DFT results

| Crystal | Symmetry | Case | Theory | Remark | Result | experiment |
|---|---|---|---|---|---|---|
| SbSeI | No. 186 | - | r2SCANh | - | theoretical E$_g$ (direct) 1.722 eV | - |
| BaAuNaTeSe | No. 3 | uniaxially strained by -2.4% along [010], zero transverse strain | HSE06 | - | theoretical E$_g$ (direct) 3.075 eV | - |
| Al3AsSb2 | P3m1 | at 0.5 GPa | r2SCAN0 | - | theoretical E$_g$ (direct) 1.924 eV | - |
| ZnAgSbO$_4$ | No. 82 | - | r2SCANh+SOC | - | theoretical E$_g$ (direct) 1.859 eV | - |
| ordered Ga$_{0.8}$Al$_{0.2}$P$_{0.2}$As$_{0.8}$ | No. 160 | - | HSE06 | - | theoretical E$_g$ (direct) 1.573 eV | - |
| TlY$_2$CsSe$_4$ | No. 187 | -0.5% [0001] uniaxial strain | M06-SX | - | theoretical E$_g$ (direct) 3.038 eV | - |
| Cl2 F2 In1 Rb1 | P4/mmm | - | HSE06 | - | theoretical E$_g$ (direct) 5.091 eV; median optical transition energy E$_{med}$ 12.09 eV | - |
| RbNaTe | No. 216 | - | RS-DDH | - | theoretical E$_g$ (direct) 3.360 eV | - |
| CClN | No. 59 | at a pressure of 6 GPa | GW (G0W0 from PBE) | - | theoretical E$_g$ (direct) 8.478 eV | - |
| ordered Ba$_{0.5}$Ca$_{0.5}$GeO$_3$ | No. 225 | - | HLE17 | - | theoretical E$_g$ (direct) 0.198 eV | - |
| Zn$_3$Cd$_3$S$_2$Se$_4$ | No. 156 | +1.6% [1-100] uniaxial strain | M06-SX | - | theoretical E$_g$ (direct) 1.840 eV | - |
| MgLu2SnO6 | R-3 | - | r2SCAN+D3(BJ) | - | theoretical E$_g$ (direct) 4.684 eV | - |
| CsLuS2O8 | P-3m1 | - | HSE06 | - | theoretical E$_g$ (direct) 7.415 eV | - |
| ZnCd$_2$Te$_3$ | No. 156 | - | vdW-DF3-opt2 | - | theoretical E$_g$ (direct) 0.524 eV | - |
| Al$_2$O$_3$ | No. 160 | +1.5% (0001) biaxial strain | WC | - | theoretical E$_g$ (direct) 3.705 eV | unstrained Al2O3 (α, R-3c): band gap 8.8 eV (300 K) |
| Sn2Bi2STe4 | R3m | - | HSE06 | - | theoretical E$_g$ (direct) 0.627 eV | - |
| YLiS$_2$ | No. 164 | - | sX-LDA | - | theoretical E$_g$ (direct) 2.978 eV; hole eff. mass (directional harmonic avg.) 0.514 m0 | - |
| CH2N4 | P1 | at 4 GPa | rVV10 | - | theoretical E$_g$ (direct) 4.900 eV | - |
| AlGaScN$_3$ | No. 156 | (0001) biaxial strain, ε$_∥$ = +1.5%, ε$_⊥$ = 0 | DSH | - | theoretical E$_g$ (direct) 3.704 eV | - |
| SnLaRbBr$_6$ | No. 149 | (11-20) biaxial strain, ε$_∥$ = +2%, ε$_⊥$ = 0 | r2SCAN+SOC | - | theoretical E$_g$ (direct) 3.351 eV | - |
| Cu2GaBTe4 | I-4 | +0.5% uniaxial strain along [100] | rev-vdW-DF2 | - | theoretical E$_g$ (direct) 0.502 eV | - |
| Al$_2$B$_3$N$_5$ | No. 44 | +2% (001) biaxial strain | HSE06 | - | theoretical E$_g$ (direct) 4.536 eV | - |
| R-Nb$_2$O$_5$ | No. 12 | -1% [010] uniaxial strain | DD-r2SCANH | - | theoretical E$_g$ (direct) 5.121 eV | unstrained Nb2O5 (orthorhombic, Pbam): band gap 3.5 eV |
| ordered Mg$_{0.25}$Zn$_{0.75}$Se | No. 160 | - | vdW-DF-cx+U | - | theoretical E$_g$ (direct) 1.661 eV | - |
| Ag$_3$NaSiSe$_4$ | No. 215 | - | HSE06 | - | theoretical E$_g$ (direct) 1.586 eV | - |
| ordered Sn$_{0.25}$Ge$_{0.5}$Si$_{0.25}$Te$_2$ | No. 81 | - | HISS | doubtful: it relaxed to a cell whose proportions differ from the given one's by over 8% | theoretical E$_g$ (direct) 1.466 eV; hole eff. mass (directional harmonic avg.) 0.388 m0 | - |
| Na$_2$KPO$_4$ | No. 121 | in the KNa$_2$AsO$_4$ lattice | HSE06 | - | theoretical E$_g$ (direct) 5.771 eV | - |
| Rb$_2$SeBr$_4$ | No. 139 | - | DD-PBE0 | - | theoretical E$_g$ (direct) 4.380 eV | - |
| Pb$_3$Sr$_2$BaS$_6$ | No. 12 | - | r2SCAN+SOC | - | theoretical E$_g$ (direct) 1.728 eV | - |
| AlAgS$_2$ | No. 156 | - | HSE12 | - | theoretical E$_g$ (direct) 3.288 eV | AlAgS2 (chalcopyrite, I-42d): band gap 3.13 eV |
| SnPb$_2$STe$_2$ | No. 156 | -1.6% (0001) biaxial strain | HSE06 | - | theoretical E$_g$ (direct) 0.720 eV; energy relative to the unstrained structure 3.669 meV atom⁻¹; average in-plane normal stress (+ tensile, − compressive) -1.136 GPa | - |
| Ga4AlP3As2 | Imm2 | - | GW (G0W0 from r2SCAN) | - | theoretical E$_g$ (direct) 1.917 eV | - |